Simulation summary

crystal	space group	method	mean electron effective mass [electron masses]
AgAsBr₆K₂	R-3, No. 148	r2SCAN+rVV10	0.41
cesium beryllium scandium selenide CsBeScSe₃	Cmcm, No. 63	r2SCAN+rVV10	0.85
Na2CeCdSe4	P2/m	r2SCAN+rVV10	35.00
lead cadmium oxide Pb₃Cd₂O₈	C2/m, No. 12	r2SCAN	0.20
Mo₂S₃Se	P-6m2, No. 187	r2SCAN+rVV10	0.68
Cu2PS5	P1	r2SCAN+rVV10	1.10
thallium indium sulfide TlIn₅S₆	P2₁/m, No. 11	r2SCAN+rVV10	0.58
zinc beryllium selenide ZnBeSe₂	R3m, No. 160	r2SCAN	0.35
C₁₆H₁₆N₄O₆S₂	P-1, No. 2	r2SCAN+rVV10	5.30
C₁₅H₆BrF₄N	P-1, No. 2	r2SCAN+rVV10	2.50
K₃LuO₈P₂	P2₁/m, No. 11	r2SCAN	0.50
LaO₁₂Sb₅	R-3m, No. 166	r2SCAN	1.50
hafnium vanadium bromide HfVBr₆	P-31m, No. 162	r2SCAN+U+rVV10	1.70
HNaO₄Se	P2₁/c, No. 14	r2SCAN	0.64
rubidium nickel bromide RbNiBr₃	P6₃/mmc, No. 194	r2SCAN+U+rVV10	6.20
potassium thallium scandium fluoride KTl₂Sc₃F₁₂	R-3m, No. 166	r2SCAN	12.00
vanadium fluoride VF₅	Pnma, No. 62	r2SCAN+rVV10	5.40
cesium plutonium niobium oxide CsPuNbO₆	Imma, No. 74	r2SCAN	5.40
BrSb₅Sr₈	I-4, No. 82	r2SCAN+rVV10	0.40
Am₂CuO₁₄S₂Te₂	P-1, No. 2	r2SCAN	31.00
C₇H₉AuCl₂N	C2/m, No. 12	r2SCAN+rVV10	1.60
PSi	C2/m, No. 12	r2SCAN+rVV10	0.50
cesium sodium thallium oxide Cs₂Na₃TlO₄	P2₁/c, No. 14	r2SCAN	0.44
barium strontium titanium oxide Ba₂SrTi₃O₉	Cmm2, No. 35	r2SCAN	0.70
K2MoI2Cl4	C2/m	r2SCAN+U+rVV10	3.20
MnFe7(PO4)8	Pm	r2SCAN+U	14.00
strontium yttrium silver telluride SrYAgTe₃	Cmcm, No. 63	r2SCAN+rVV10	0.64
BO₂Tl	P4₁, No. 76	r2SCAN	1.20
C₁₀H₁₂MnO₄P	P-1, No. 2	r2SCAN+rVV10	14.00
calcium neptunium technetium nitride Ca₂NpTcN₅	Cmc2₁, No. 36	r2SCAN	1.90
Tl3NdDy2Te6	C2/m	r2SCAN+rVV10	0.59
C₁₁H₁₇NO₉Zn	P1, No. 1	r2SCAN+rVV10	24.00